Calculated properties

At the PBEsol level, antipolar orthorhombic (Pbca) ZrO2 doped with 6.25 cat.% Cr, charge-compensated by oxygen vacancies on 1.56% of the O sites (fully relaxed, single Zr30Cr2O63 SQS) (remark: not checked against measurements) shows a smallest pseudocubic lattice constant of 5.020 Å, an intermediate pseudocubic lattice parameter of 5.057 Å and a pseudocubic long-axis length of 5.220 Å.
At the harmonic transition-state theory on r²SCAN+rVV10//rev-vdW-DF2 level, the H-transfer step from adsorbed CHC(O)O to the Mo(110) surface, CHC(O)O* → CC(O)O* + H* (remark: the same calculation in rev-vdW-DF2 missed its lab check on barriers) shows a log10 of the forward rate constant in s⁻¹ at 200 °C of 6.2, a log10 of the forward rate constant in s⁻¹ at 300 °C of 7.3, a log10 of the forward rate constant in s⁻¹ at 400 °C of 8.1 and a 300 °C reverse rate constant per site at unit coverages, log10(k/s⁻¹) of 3.8.